DFT results

1. wurtzite ZnO in P6$_3$mc, oxygen vacancy neighboring silver replacing zinc, charge 0, spin 1/2, about Cs symmetry, nucleus: Zn with 3 O at 1.94 to 1.95 Å, 2.77 Å from the atom with the most spin, mean of 2 alike: PBEsol on HSE06 geometries (remark: this charge is never the stable one) quadrupole coupling eQVzz/h of ⁶⁷Zn 34.1 MHz, net spin on the atom (in its Voronoi cell) 0.106 electrons
2. InGaZnO$_4$ in P2/m, zinc antisite on the gallium site neighboring tin replacing gallium, Ga and Zn ordered in rows, charge +1, spin 1/2, about C1 symmetry, nucleus: Zn with 4 O at 1.93 to 1.97 Å, 2.54 Å from the atom with the most spin: HSE quadrupole coupling eQVzz/h of ⁶⁷Zn -5.46 MHz, field-gradient asymmetry η 0.51, net spin on the atom (in its Voronoi cell) 0.010 electrons, net s spin on the atom (in its PAW sphere) -0.004 electrons, net p spin on the atom (in its PAW sphere) -0.005 electrons, net d spin on the atom (in its PAW sphere) 0.020 electrons